{"formula": "an adatom of Mg on free-standing monolayer 2H-WSe2", "xc": "r²SCAN+rVV10", "remark": "such values missed their lab check", "transition level above valence band (+1/0) [eV]": 0.75, "transition level below conduction band (+1/0) [eV]": 0.96, "transition level relative to the vacuum level (+1/0) [eV]": -4.60}
{"formula": "C", "sg": "Fd-3m", "case": "Li on C's site", "xc": "G0W0@r²SCAN + r²SCAN relaxation energies", "remark": "an unsure finite-size correction; the host's gap may be too narrow; not converged with the cell's size; not checked against measurements", "transition level above valence band (-2/-3) [eV]": 4.73}
{"formula": "N occupying the oxygen site in amorphous 4:1:1 In-Ga-Zn oxide", "case": "at the position of a host O atom formerly bound to In (2.11 Å), In (2.11 Å) and In (2.11 Å)", "xc": "HSE", "remark": "a learned potential made the glass; not checked against measurements, and a related check on crystals missed; one site in one model; may include the glass's own relaxation", "transition level above valence band (+1/-1) [eV]": 1.33}
{"formula": "4H-SiC", "case": "V_C, lowest-energy configuration for each charge state", "xc": "r²SCAN", "remark": "not checked against measurements", "transition level above valence band (+1/0) [eV]": 1.47, "pressure coefficient of the transition level's height above the valence band (+1/0) [meV/GPa]": -5, "pressure coefficient of the transition level's depth below the conduction band (+1/0) [meV/GPa]": 8}
{"formula": "wurtzite GaN", "sg": "P6₃mc, #186", "case": "Na_Ga, net magnetization 2 μB (q = 0), 1 μB (q = -1)", "xc": "HISS", "remark": "this method missed its lab check", "transition level above valence band (0/-1) [eV]": 1.25, "transition level below conduction band (0/-1) [eV]": 2.81}
{"formula": "beta-Si₃N₄", "case": "Ptᵢ, net magnetization 0 μB (q = +2), 1 μB (q = +1)", "xc": "HISS", "remark": "the spin is unsure; this method missed its lab check", "transition level above valence band (+2/+1) [eV]": 1.32, "transition level below conduction band (+2/+1) [eV]": 5.31}
{"formula": "Hf-site W in free-standing 1T-HfS₂ single layer", "xc": "HSE", "remark": "such values missed their lab check", "transition level above valence band (0/-1) [eV]": 1.44, "transition level below conduction band (0/-1) [eV]": 0.75, "transition level relative to the vacuum level (0/-1) [eV]": -5.62}
{"formula": "tetragonal ZrO₂", "case": "W_Zr", "xc": "G0W0@r²SCAN + r²SCAN relaxation energies", "remark": "spin-orbit coupling matters here, and is left out; less sure for a partly filled d or f shell; the host's gap may be too narrow; not converged with the cell's size; not checked against measurements", "transition level above valence band (+2/+1) [eV]": 3.44}
{"formula": "wurtzite AlN", "case": "Ru_Al", "xc": "DD-RSH-CAM", "remark": "less sure for a partly filled d or f shell", "transition level above valence band (+3/+2) [eV]": 0.41, "transition level below conduction band (+3/+2) [eV]": 5.98, "transition level above valence band (+2/+1) [eV]": 1.25, "transition level below conduction band (+2/+1) [eV]": 5.15, "transition level above valence band (+1/0) [eV]": 3.23, "transition level below conduction band (+1/0) [eV]": 3.17}
{"formula": "HfZrO4", "sg": "Pc", "case": "C on O's site next to Si on Hf's site, an ordered alloy, in its lowest form at each charge", "xc": "HSE", "remark": "its two charges lie on unlike sites or axes; not checked against measurements", "transition level above valence band (+2/+1) [eV]": 3.45, "pressure coefficient of the transition level's height above the valence band (+2/+1) [meV/GPa]": 37, "pressure coefficient of the transition level's depth below the conduction band (+2/+1) [meV/GPa]": -26}
{"formula": "Ir atom dissolved interstitially in amorphous SiO₂", "case": "averaged over the lowest-energy site in each cell", "xc": "DD-PBE0 on r²SCAN geometries", "remark": "not checked against measurements; a learned potential made the glass; this method may prefer other sites", "transition level above valence band (+3/+2) [eV]": 1.93, "transition level above valence band (+2/+1) [eV]": 3.93}
{"formula": "Na on B's site in free-standing monolayer h-BN", "xc": "HSE", "remark": "such values missed their lab check", "transition level above valence band (+1/0) [eV]": -0.01, "transition level relative to the vacuum level (+1/0) [eV]": -6.58, "transition level above valence band (0/-1) [eV]": 3.29, "transition level relative to the vacuum level (0/-1) [eV]": -3.28, "transition level above valence band (-1/-2) [eV]": 5.49, "transition level relative to the vacuum level (-1/-2) [eV]": -1.08}
{"formula": "N on O's site in amorphous In-Ga-Zn oxide (In:Ga:Zn = 4:2:3)", "case": "at an O site originally bonded to Ga at 1.83 Å, Zn at 2.03 Å, In at 2.18 Å", "xc": "r²SCAN", "remark": "a learned potential made the glass; not checked against measurements, and a related check on crystals missed; one site in one model", "transition level above valence band (+1/-1) [eV]": 0.64}
{"formula": "C-type Sc₂O₃", "case": "Ge_Sc, 8a site, CN = 6 (O), d_avg = 2.12 Å", "xc": "r²SCAN with HSE06 band edges", "remark": "the host's gap may be too narrow; this method missed its lab check", "transition level above valence band (+1/-1) [eV]": 4.14, "transition level below conduction band (+1/-1) [eV]": 1.56}
{"formula": "InAl₇N₈", "sg": "Cm, #8", "case": "Naᵢ, ordered alloy", "xc": "r²SCAN with HSE06 band edges + a hydrogenic model with r²SCAN's band mass", "remark": "a lower state may be missing; the host's gap may be too narrow", "transition level above valence band (+1/0) [eV]": 4.48, "transition level below conduction band (+1/0) [eV]": 0.05}
{"formula": "beta-Ga₂O₃", "case": "Ni_Ga, lowest-energy configuration for each charge state", "xc": "HSE", "remark": "not checked against measurements", "transition level above valence band (+1/0) [eV]": 1.03, "pressure coefficient of the transition level's height above the valence band (+1/0) [meV/GPa]": 18, "pressure coefficient of the transition level's depth below the conduction band (+1/0) [meV/GPa]": 28}
{"formula": "α-Al2O3", "sg": "R-3c", "case": "Mg on Al's site", "xc": "DD-RSH-CAM", "remark": "a lower state may be missing; the carriers may be the host's own; a charge may not be stable; the host's gap may be too wide; this method missed its lab check", "transition level above valence band (+3/+1) [eV]": 0.68, "transition level below conduction band (+3/+1) [eV]": 9.30, "transition level above valence band (+1/0) [eV]": 1.58, "transition level below conduction band (+1/0) [eV]": 8.40}
{"formula": "interstitial Sn inside the layer in free-standing monolayer 1T-SnSe2", "xc": "r²SCAN+rVV10+SOC", "remark": "a shallow level, mostly set by the cell's size; depends on the cell's size; the same atoms are lower as another defect; such values missed their lab check", "transition level above valence band (+2/+1) [eV]": 0.18, "transition level below conduction band (+2/+1) [eV]": 0.90, "transition level relative to the vacuum level (+2/+1) [eV]": -6.11}
{"formula": "atomic titanium adsorbed on a freestanding monolayer of gray arsenic", "xc": "r²SCAN+rVV10+SOC", "remark": "such values missed their lab check", "transition level above valence band (0/-1) [eV]": 1.69, "transition level below conduction band (0/-1) [eV]": 0.10, "transition level relative to the vacuum level (0/-1) [eV]": -3.85}
{"formula": "cubic CdS", "sg": "F4̄3m, #216", "case": "P_Cd", "xc": "HSE", "transition level above valence band (+3/+1) [eV]": 0.96, "transition level below conduction band (+3/+1) [eV]": 1.15}
{"formula": "monoclinic HfO₂", "sg": "P2₁/c, #14", "case": "vanadium incorporated on the hafnium sublattice, lowest-energy configuration for each charge state", "xc": "r²SCAN", "remark": "not checked against measurements", "transition level above valence band (0/-1) [eV]": 2.07, "pressure coefficient of the transition level's height above the valence band (0/-1) [meV/GPa]": 21, "pressure coefficient of the transition level's depth below the conduction band (0/-1) [meV/GPa]": -16}
{"formula": "2H-MoSe₂", "case": "Oᵢ", "xc": "DD-RSH-CAM", "remark": "a lower state may be missing; a charge may not be stable; this method missed its lab check", "transition level above valence band (0/-1) [eV]": 1.32, "transition level below conduction band (0/-1) [eV]": 0.07}
{"formula": "alpha-quartz SiO₂", "sg": "P3₂21, #154", "case": "V_O–V_Si center, net magnetization 1 μB (q = +1), 0 μB (q = 0)", "xc": "HISS", "remark": "one charge is never the lowest (negative U); this method missed its lab check", "transition level above valence band (+1/0) [eV]": 1.77, "transition level below conduction band (+1/0) [eV]": 7.20}
{"formula": "H-for-S substitution in a freestanding 2H-phase MoS₂ monolayer", "xc": "r²SCAN+rVV10+SOC", "remark": "such values missed their lab check", "transition level above valence band (+1/0) [eV]": 0.42, "transition level below conduction band (+1/0) [eV]": 1.31, "transition level relative to the vacuum level (+1/0) [eV]": -5.70, "transition level above valence band (0/-1) [eV]": 1.39, "transition level below conduction band (0/-1) [eV]": 0.34, "transition level relative to the vacuum level (0/-1) [eV]": -4.73}